We ran LDA on polar orthorhombic (Pca21) HfO2 with Mg on 3.12% of the cation sites and compensating vacancies on 1.56% of the O sites ((001) film, +1% biaxial strain, Hf31MgO63 SQS cell, single domain, axis 1 = long axis, axis 3 ∥ P (fluorite reference)) (remark: not checked against measurements) and found that its elastic stiffness C11 is 370 GPa, its elastic stiffness C22 is 394 GPa, its elastic stiffness C33 is 381 GPa, its elastic stiffness C23 is 127 GPa, its elastic stiffness C13 is 115 GPa and its elastic stiffness C12 is 137 GPa.